Formula & Symmetry & Theory & net magnetic moment μ [μB/atom] \\
\hline
MgMnF5 & P-1 & r²SCAN+U & 0.0 \\
orthorhombic MnCoSi & - & r2SCAN meta-GGA & 1.3 \\